First-principles data

SnSiO4 in Cmmm, (010) biaxial strain, ε = +0.5%; HSE06; computed electronic band gap: 3.55 eV